Within DFT (r2SCAN), Sc migration by the vacancy mechanism in HfN (Fm-3m) (on Hf's site, paired with a vacancy of Hf) (remark: not checked against measurements; activation energies built on it missed their lab check) is found to have a barrier to long-range 3D migration of 4.71 eV and a highest transition-state energy among the impurity hops, referenced to the ground-state impurity–vacancy complex of 4.02 eV. Within HSE06 ΔSCF on r2SCAN geometries, carbon on the silicon site neighboring nitrogen at the carbon position in 4H-SiC (4H polytype, charge -1, on the Si site with 4 C at 1.88 to 1.89 Å and the C site with 4 Si at 1.88 to 1.90 Å, atom: Si with 1 N at 1.77 Å and 3 C at 1.88 to 1.89 Å, 1.8 Å from the defect) (remark: such values missed their lab check; the frozen core may make Si's shifts 10 to 20% too large) is found to have a Si 2p core-level shift relative to the same site in the perfect crystal of -0.01 eV and a Si 2p core-level shift with respect to the site-averaged pristine bulk value of 0.01 eV. Within LAK on r2SCAN geometries, an O atom (bonded to 1 Ga and 2 Zn; 3.89 Å from the defect) at an O vacancy holding two H (charge +2; as one H on metal and a hydroxyl; the missing O was bonded to 1 Ga and 3 Zn; nearest metals Ga at 1.7 Å, Zn at 2.1 Å, Zn at 2.3 Å, Zn at 2.9 Å and Ga at 3.4 Å) in amorphous gallium zinc oxide with an atomic Ga:Zn ratio of 1:2 (remark: such values missed their lab check; a learned potential made the glass) is found to have a ¹⁷O QCC (C_Q) of 3.87 MHz. the gas-phase proton-transfer reaction NbF5 + CH3SH → Nb(CH3S)F4 + HF was studied in transition-state theory with Eckart tunneling on PW6B95-D3(BJ)//ωB97X-D3(BJ) (remark: the same calculation in ωB97M-V missed its lab check on rates), where its log10 of the bimolecular rate constant in cm³/(molecule·s) at 100 °C (high-pressure limit) equals -19.3, its log10 of the bimolecular rate constant in cm³/(molecule·s) at 200 °C (high-pressure limit) equals -18.2, its log10 of the bimolecular rate constant in cm³/(molecule·s) at 300 °C (high-pressure limit) equals -17.4 and its log10 of the bimolecular rate constant in cm³/(molecule·s) at 400 °C (high-pressure limit) equals -16.8. Within LC-ωPBE-D3(BJ)/SMD//B3LYP-D4, the aqueous cleavage of the Si-O bond of Si(CH3)F2-OSiH3 (a cluster model of a low-k organosilicate) by HF with H3O⁺ (3 further explicit waters, etchant at 1 mol/L, its parts already together, associative path) (remark: this method missed its lab check) is found to have a ΔG(separated reactants → reactant complex) at 25 °C of 40.7 kJ/mol, a ΔG at 25 °C from the separated reactants to the first transition state (Si–F bond formation with hydrogen transfer) of 69.7 kJ/mol, a relative Gibbs energy of intermediate 1 (adduct, 25 °C, separated reactants = 0) of 66.3 kJ/mol, a free energy at 25 °C of the second activated complex (2 hydrogen transfers) relative to the sum of the individual reactant free energies of 63.5 kJ/mol, a ΔG(IM2) relative to isolated reactants (adduct, T = 25 °C) of 52.7 kJ/mol and a Gibbs free energy change from the isolated reactants to transition state 3 (silicon–oxygen bond scission) at 25 °C of 63.1 kJ/mol. Within LAK on r2SCAN geometries, a Zn atom (bonded to 4 O; 2.51 Å from the defect) at an O vacancy holding two H (charge +2; as one H on metal and a hydroxyl; the missing O was bonded to 2 In and 2 Zn; nearest metals In at 2.1 Å, In at 2.2 Å, Zn at 2.6 Å, Zn at 3.1 Å and Zn at 3.2 Å) in amorphous oxide with a metal composition of In:Ga:Zn = 2:1:3 (remark: such values missed their lab check; a learned potential made the glass) is found to have a nuclear quadrupole coupling constant C_Q of ⁶⁷Zn of 23.5 MHz. near-interfacial Si_i defect in a SiO2/Si3N4 stack (1.8 Å into the amorphous SiO2 from interface 1, bonded to 1 N + 2 O + 1 Si at charge +2, bonded to 2 O + 2 Si at charge 0) was studied in DFT (r2SCAN) (remark: one site in one model; includes a wider rearrangement of the stack; the defect moves or rebonds away from this site; not converged with the cell's size; the same calculation in HSE06 missed its lab check), where its defect effective U parameter centered on charge state +1 equals -0.54 eV. nitrogen substituting for oxygen near the interface of amorphous HfO2 on amorphous InGaZn4O7 (2.9 Å into the amorphous InGaZn4O7 from interface 2, at a site bonded to 1 Ga + 3 Zn) was studied in HISS (remark: one site in one model; shallow levels aren't counted; includes a wider rearrangement of the stack; a more oxidized form may be more stable; its depth differs with its charge), where its preferred charge state for a Fermi level at the valence band top of amorphous InGaZn4O7 equals 5 e and its q(E_F = E_CBM), a-InGaZn4O7 equals -1 e. Within LAK on r2SCAN geometries, an O atom (bonded to 4 In; 2.93 Å from the defect) at interstitial H (charge -1; as a hydroxyl; nearest metals In at 2.6 Å, Zn at 2.6 Å, In at 2.6 Å, In at 2.9 Å and Zn at 2.9 Å) in amorphous In-Zn oxide (In:Zn = 1:1) (remark: such values missed their lab check; a learned potential made the glass; metals trap two of the electrons, and in HSE06 such forms are almost never as stable as charge +1; includes a lasting rearrangement of the glass) is found to have a ¹⁷O QCC (C_Q) of 1.71 MHz. Within RPBE ΔSCF on r2SCAN+rVV10 geometries, a Cl atom (bonded to Mo, and to Ta of the surface; Cl-Mo 2.52 Å, Cl-surface Ta 2.46 Å; one of 2 alike) of intact adsorbed MoCl5 on clean c-TaN(100) with a distorted structure (coverage 0.65 per nm²) (remark: its lab check passed, but had no case like this; the thin slab distorts; the surface is metastable, as it has a lower form; may be in another magnetic state; the slab is probably too thin, so it may be 0.4 eV off) is found to have a Cl 2p3/2 core-level binding energy (CLBE, Fermi-level reference, aligned to one measured peak) of 199.05 eV. Within r2SCAN+rVV10, a substrate-free ZrO2 film 6 cation layers thick, cut parallel to the (111) plane of the monoclinic P21/c crystal (bare, doped with 1 Ge for Zr per 49 Å² cell, dopants in the outermost cation layer) (remark: this method missed its lab check; includes a lasting rearrangement of the host) is found to have an energy change on moving Ge from the film's middle to the site, negative if favorable of -0.728 eV per Ge. A tungsten-site vacancy in 2H-WS2 (net spin 0 μB at charge 0 and 1 μB at charge -1) was studied in HISS (remark: such values missed their lab check), where its vertical photoluminescence energy for electron capture at charge 0 equals 1.34 eV, its vertical photoionization energy for electron emission from charge state -1 equals 1.51 eV, its vertical transition energy for radiative hole capture, initial charge state -1 equals 0.13 eV and its vertical photoionization energy for hole emission from charge state 0 equals 0.31 eV. Within hybrid DFT (HSE06), interstitial hydrogen near the interface between HfSiO4 and Si(001) (0.2 Å into the amorphous HfSiO4 from interface 1, the upper (001) face of Si against HfSiO4, bonded to 1 Si at charge +1, bonded to 1 Si at charge -1) (remark: one site in one model; a metastable level; its rebonding leaves an atom further out short of a bond; its depth differs with its charge; this method missed its lab check) is found to have an ε(0/-1) − E_VBM, Si of 0.44 eV, a CTL (0/-1) depth below the Si CBM of 0.68 eV, a (0/-1) charge transition level above the a-HfSiO4 VBM of 3.20 eV and an E_C − E_t (0/-1, a-HfSiO4) of 2.70 eV. The bound vacancy–sulfur pair in Ta (P42/mnm) (the lowest of the inequivalent Ta sites, S next to 8 Ta, including the vacancy's formation, S taken from S2 gas) was studied in r2SCAN+rVV10 on rescaled r2SCAN geometries (remark: not checked against measurements), where its solution energy without ZPE correction equals -1.40 eV and its E_sol incl. r2SCAN ZPE equals -1.38 eV. Within r2SCAN on r2SCAN+rVV10 geometries, a Cl atom (bonded to Al; one of 2 alike) of intact adsorbed AlCl3 on bare Ge(100) in the p(2×2) buckled-dimer reconstruction (coverage 0.78 per nm²) is found to have a Cl Bader charge (ground state) of -0.80 e, a net Bader charge of the core-ionized chlorine atom, core-hole charge included of 0.02 e, an adsorbate Bader electron gain in the core-hole state (overstates charge transfer) of 0.27 and a range of initial-state Cl 2p3/2 core-level shifts among like atoms (max − min) of 0.33 eV. Osmium interstitial migration in TiAlN2 (I41/amd) (an ordered alloy) was studied in PBEsol on r2SCAN geometries (remark: not checked against measurements), where its energy barrier for migration parallel to [100] equals 1.88 eV, its barrier to long-range 3D migration equals 1.93 eV and its formation energy of the highest transition state for Os migration, referenced to bulk Os equals 12.28 eV. Within RPBE, diffusion of titanium atoms along the Σ9 coincidence-site-lattice symmetric tilt boundary (221)[1-10] in fcc rhodium (remark: the same calculation in r2SCAN missed its lab check) is found to have a segregation energy referenced to the solute's lowest-energy site in bulk Rh (negative values favor segregation) of -0.16 eV. an added oxygen atom in amorphous Ti42C17N41 (mean over cells, without zero-point energy) was studied in DFT (r2SCAN) (remark: not checked against measurements; a most stable site has a host atom moved to another place, and a lower one may have been missed; a cell of the glass isn't fully settled; a learned potential made the glass), where its energy of solution per solute atom at the most favorable site with respect to gas-phase triplet O2 equals -4.14 eV. Within hybrid DFT (HSE06), zirconium at the yttrium position neighboring an yttrium-site vacancy in cubic Y2O3 (Ia-3) (charge -1, spin 1/2, on the Y site with 6 O at a mean 2.28 Å and the Y site with 6 O at a mean 2.28 Å, about C1 symmetry, nucleus: O with 3 Y at 2.15 to 2.20 Å, 3.19 Å from the atom with the most spin) (remark: this charge is never the stable one) is found to have a ¹⁷O principal hyperfine coupling constant (smallest in magnitude) of 0.66 MHz, a ¹⁷O A-tensor eigenvalue of intermediate magnitude of 0.89 MHz, a ¹⁷O principal hyperfine coupling constant (largest in magnitude) of -11.0 MHz and a core-polarization contribution to the ¹⁷O isotropic hyperfine coupling constant of 3.28 MHz. Within r2SCAN-D4//ωB97X-D3(BJ), the gas-phase proton-transfer reaction TaBr2F3 + HF → TaBrF4 + HBr (remark: the same calculation in ωB97M-V missed its lab check on activation energies) is found to have an enthalpy of activation at 298 K (singlet pathway, from separated reactants) of -28.1 kJ/mol. A random distribution of Pt on the Al sublattice of Al (Fm-3m) (12.0 per 100 lattice sites, atoms at rest, averaged over directions) was studied in LDA + Kubo-Greenwood on PBEsol geometries, where its residual electrical resistivity equals 33.7 μΩ-cm and its residual electrical resistivity normalized by defect concentration equals 2.8 μΩ cm per % of sites. Within HSE06 on r2SCAN geometries, the O atom (of those within 4 Å) whose 1s level changes most at an O vacancy holding two H (charge 0) in amorphous Ga-Zn oxide (Ga:Zn = 1:5) (remark: such values missed their lab check; a learned potential made the glass; most sites include a lasting rearrangement of the glass) is found to have an absolute value of C_Q(¹⁷O), averaged over 8 sites of 3.92 MHz, a minimum absolute nuclear quadrupole coupling constant C_Q of oxygen-17 among 8 sites of 1.38 MHz, a largest absolute ¹⁷O quadrupole coupling constant C_Q among 8 sites of 5.53 MHz, a 1σ width of the distribution of oxygen-17 quadrupolar coupling (C_Q) magnitudes over 8 sites of 1.41 MHz, an average absolute ¹⁷O quadrupole coupling constant C_Q for the 3 sites where O is bonded to 1 Ga and 2 Zn of 4.75 MHz and a mean abs(C_Q) of ¹⁷O over 3 sites coordinated by 3 Zn of 4.50 MHz. Within r2SCAN-D4//ωB97X-D3(BJ), the reactant complex of the gas-phase ligand exchange ScCp2Cl + AlH3 → ScHCpCl + AlH2Cp (singlet) (remark: not checked against measurements) is found to have a ΔH_298 with respect to the isolated reactants of -161.9 kJ/mol. The band of the O-H stretch of OH bonded to Hf (the 2nd highest in wavenumber of 3 such; one mode per cell) at the reacting site before the step Hf-O-H* + InMe3 → Hf-O-InMe2* + CH4 (earlier: HfCl4 binds at O-H and loses Cl as HCl, then H2O replaces the grafted group's Cl with OH, releasing HCl (three times)) on hydroxylated α-cristobalite SiO2(101) (single silanols, 4.9 OH/nm²) (1.6 nm² cell) was studied in r2SCAN+rVV10, where its average bond length for the stretching mode equals 0.959 Å and its axial component of the bond's Cartesian interatomic force constant equals 51.2 eV/Å². A Ta atom (bonded to 1 H at 1.78 Å, 2 O at 2.03 to 2.10 Å and 5 N at 2.25 to 2.44 Å; bonded to the added H; 0.5 Å outside the electrode's outer plane) at interstitial H (1.8 Å into the amorphous HfO2 from the electrode's outer plane) in a stack of amorphous HfO2 between TaN(001) electrodes with 4.8 more O per nm² was studied in r2SCAN ΔSCF (remark: atoms' shifts narrowly missed their lab check; one small model of the interface; the stack has a lower, rebuilt form), where its change in the same atom's Ta 4f binding energy on introducing the defect equals -0.11 eV. Within hybrid DFT (HSE06), magnesium at the gallium position neighboring manganese at the gallium position in hexagonal GaN (charge -1, spin 2, about Cs symmetry, nucleus: Ga with 4 N at 1.92 to 1.96 Å, 3.21 Å from the atom with the most spin, mean of 2 alike) (remark: the isotropic part lacks core polarization) is found to have a ⁶⁹Ga principal hyperfine coupling constant (smallest in magnitude) of 9.26 MHz, a ⁶⁹Ga A-tensor eigenvalue of intermediate magnitude of 10.1 MHz and a largest-magnitude principal value of the ⁶⁹Ga hyperfine tensor of 11.9 MHz. Within rev-vdW-DF2, the reaction Zr(CH3)2Cp2* → Zr(CH3)2(Cp)* + (Cp)* on Si-terminated ZrSi2(021) (axes c < a < b) (remark: this method puts whole depositions too far uphill) is found to have a reaction energy relative to isolated adsorbed species, without coadsorbate interactions of -0.30 eV. the aqueous cleavage of the Si-O bond of Si(C(CH3)3)(CH3)2-OSiH3 (a cluster model of a silylated oxide or low-k film) by water (3 further explicit waters, in pure water, direct path with no adduct) was studied in LC-ωPBE-D3(BJ)/SMD//B3LYP-D4 (remark: this method missed its lab check), where its ΔG(separated reactants → reactant complex) at 25 °C equals 18.5 kJ/mol, its ΔG(separated reactants → TS, 25 °C) for concerted Si–O bond formation and cleavage with 4 H transfers equals 164.1 kJ/mol and its free energy of the product complex with respect to the isolated reactants at 25 °C equals 28.3 kJ/mol. gaseous SiClBr2 (name: dibromochlorosilyl radical) was studied in G0W0@ωB97X-D3(BJ)//ωB97X-D3(BJ) (remark: not checked against measurements), where its IE of occupied level 7, numbered from the top with degenerate levels merged equals 12.4 eV, its IE of occupied level 8, numbered from the top with degenerate levels merged equals 13.0 eV, its IE of occupied level 9, numbered from the top with degenerate levels merged equals 13.4 eV, its IE of occupied level 10, numbered from the top with degenerate levels merged equals 14.0 eV, its IE of occupied level 11, numbered from the top with degenerate levels merged equals 14.1 eV and its IE of occupied level 12, numbered from the top with degenerate levels merged equals 14.4 eV. Hg on Ti's site in rutile TiO2 (P42/mnm) (net spin 0 μB at charge 0 and 1 μB at charge -1, in a metastable form at charge 0) was studied in DD-r2SCAN + one-dimensional multiphonon theory with HSE06 coupling (remark: one charge is never the lowest (negative U); depends on the cell's size; the host also self-traps holes; other routes probably dominate; such values missed their lab check badly, and real capture can be far faster), where its direct multiphonon hole capture cross-section at 300 K, charge state -1 equals 2e-18 cm². An O atom (bonded to 1 H at 0.96 Å, 1 Zn at 1.99 Å, 1 In at 2.17 Å and 1 Hf at 2.36 Å; bonded to the added H; 0.1 Å into the amorphous InGa3Zn2O8 from the interface) at a Ga vacancy with added 2 H (charge +2; spin moment 1 μB; 2.3 Å into the amorphous InGa3Zn2O8 from the interface) in a stack of HfO2 on InGa3Zn2O8 (both amorphous) was studied in hybrid DFT (HSE06) (remark: one small model of the interface; includes a wider rearrangement of the stack; an unsure alignment; atoms move off their sites; the passivant doesn't stay bonded at the defect), where its ground-state intrinsic atomic orbital charge q_IAO of O equals -0.87 e. Within RPBE//rev-vdW-DF2, the elementary step SiHOCH(CH3)2* → CH3CH(CH3)O* + SiH* over Si/Ti-terminated C54-TiSi2(131) with lattice axes ordered a < b < c (remark: not checked against measurements) is found to have a reaction energy relative to isolated adsorbed species, without coadsorbate interactions of -0.51 eV.